First-principles data

We ran PBE+D3(BJ) on NbSTe in R3m, No. 160 and found that its volume per atom is 21.7 Å3/atom.